DFT results

- V2Ni3Rh3 (Pmmm): r²SCAN 11 component of the elastic stiffness tensor in Voigt notation 361 GPa, 12 component of the elastic stiffness tensor in Voigt notation 167 GPa, 13 component of the elastic stiffness tensor in Voigt notation 187 GPa, 22 component of the elastic stiffness tensor in Voigt notation 339 GPa, 23 component of the elastic stiffness tensor in Voigt notation 183 GPa, 33 component of the elastic stiffness tensor in Voigt notation 345 GPa
- MnSO3·3H2O (P2_12_12_1): r2SCAN+U+rVV10 44 component of the elastic stiffness tensor in Voigt notation 20.2 GPa, 55 component of the elastic stiffness tensor in Voigt notation 24.2 GPa, 66 component of the elastic stiffness tensor in Voigt notation 15.6 GPa